{"compound": "ScCu2", "space_group": "P6/mmm, hexagonal", "method": "RPA@r²SCAN", "ΔH_f [eV atom⁻¹]": -0.19}
{"compound": "Ba2MgTeO6", "space_group": "Fm-3m", "method": "rSCAN", "remark": "doubtful: it includes the strain energy of another functional's geometry", "ΔH_f [eV atom⁻¹]": -2.59}
{"compound": "CaSn2Te3", "space_group": "P-3m1, trigonal", "method": "r²SCAN+SOC", "ΔH_f [eV atom⁻¹]": -0.77}
{"compound": "Ti2Mo2GeSi", "space_group": "P4mm", "method": "OFR2", "remark": "doubtful: it includes the strain energy of another functional's geometry", "ΔH_f [eV atom⁻¹]": -0.45}
{"compound": "NaCaScF6", "space_group": "P3, trigonal", "method": "SevenNet-0 (machine-learned potential)", "ΔH_f [eV atom⁻¹]": -3.62}
{"compound": "In3GaAsSb3", "space_group": "R3m", "method": "MS0", "ΔH_f [eV atom⁻¹]": -0.14}
{"compound": "Cd2Hg2ZnSe5", "space_group": "Imm2, orthorhombic", "method": "DFT-LDA", "ΔH_f [eV atom⁻¹]": -0.38}
{"compound": "tetragonal Sr2CaWO6", "method": "r2SCAN meta-GGA", "ΔH_f [eV atom⁻¹]": -3.06}
{"compound": "TiNbSi2As2", "space_group": "P4mm", "method": "PET-OMat-S (machine-learned potential)", "ΔH_f [eV atom⁻¹]": -0.61}
{"compound": "NbWSe4", "space_group": "Cm, monoclinic", "method": "HSE06 hybrid DFT", "remark": "doubtful: it includes the strain energy of another functional's geometry", "ΔH_f [eV atom⁻¹]": -0.66}
{"compound": "CdZnSi2SbP3", "space_group": "P1, triclinic", "method": "SevenNet-l3i5 (machine-learned potential)", "ΔH_f [eV atom⁻¹]": -0.17}
{"compound": "Sr2ZnO2I2", "space_group": "C2/m, monoclinic", "method": "DFT (PBEsol)", "ΔH_f [eV atom⁻¹]": -2.10}
{"compound": "CsNa2SbSe2S2", "space_group": "Fmm2, orthorhombic", "method": "SOGGA11", "remark": "doubtful: it includes the strain energy of another functional's geometry", "ΔH_f [eV atom⁻¹]": -0.58}
{"compound": "Mg3CuNi2In3", "space_group": "P-62m, hexagonal", "method": "HSE06 hybrid DFT", "ΔH_f [eV atom⁻¹]": -0.14}
{"compound": "MnNiCu2", "space_group": "I4/mmm", "method": "DFT-LDA", "remark": "doubtful: it includes the strain energy of another functional's geometry", "ΔH_f [eV atom⁻¹]": 0.13}
{"compound": "CoAg5", "space_group": "P4/mmm", "method": "MACE-MPA-0 (machine-learned potential)", "ΔH_f [eV atom⁻¹]": 0.18}
{"compound": "LaBiSc2O6", "space_group": "R3, rhombohedral", "method": "RPA@r²SCAN", "ΔH_f [eV atom⁻¹]": -3.17}
{"compound": "BaAl2Cd2", "space_group": "I4/mmm", "method": "rev-vdW-DF2", "ΔH_f [eV atom⁻¹]": -0.24}
{"compound": "Sn3Si2C3", "space_group": "Fmm2, orthorhombic", "method": "PET-OMat-S (machine-learned potential)", "ΔH_f [eV atom⁻¹]": 0.60}
{"compound": "lanthanum niobate", "space_group": "P2/c, monoclinic", "method": "MACE-MPA-0+D3(BJ) (machine-learned potential)", "ΔH_f [eV atom⁻¹]": -3.31}
{"compound": "Lu2Sc2N2O3", "space_group": "Cm, monoclinic", "method": "DFT-LDA", "remark": "doubtful: it includes the strain energy of another functional's geometry", "ΔH_f [eV atom⁻¹]": -2.95}
{"compound": "ordered MgS0.2Te0.8", "space_group": "I-4, tetragonal", "method": "DFT-LDA", "ΔH_f [eV atom⁻¹]": -0.93}
{"compound": "SiGe2P4", "space_group": "Fd-3m, cubic", "method": "r2SCAN meta-GGA", "ΔH_f [eV atom⁻¹]": 0.23}
{"compound": "Ti2PdTe3Se3", "space_group": "R3, rhombohedral", "method": "r²SCAN+rVV10", "ΔH_f [eV atom⁻¹]": -0.81}